Simulation summary

rev-vdW-DF2 predicts that adsorbed SiHCl3 on Mo(321) (remark: some starts fell apart, so it may be short-lived) has a change in zero-point vibrational energy (ZPVE) upon adsorption of -0.02 eV, a total net Bader charge summed over the adsorbate atoms of -0.19 e, a change in work function due to adsorption of one adsorbate per 1.11 nm² of -0.35 eV and a largest harmonic frequency of the adsorbed species of 1987 cm^-1.
rev-vdW-DF2 predicts that dmbd adsorbed on Ru(10-15) (dmbd: 2,3-dimethylbutadiene) has a change in zero-point vibrational energy (ZPVE) upon adsorption of -0.03 eV, a total net Bader charge summed over the adsorbate atoms of -0.37 e, a change in work function due to adsorption of one adsorbate per 1.35 nm² of -0.50 eV and a largest harmonic frequency of the adsorbed species of 3075 cm^-1.